Calculated properties

TaNbW8Mo2 in P-1; LDA (remark: doubtful: it includes the strain energy of another functional's geometry); mixing energy relative to NbW4Mo and TaW4Mo in the C2/m structure: 0.038 meV/atom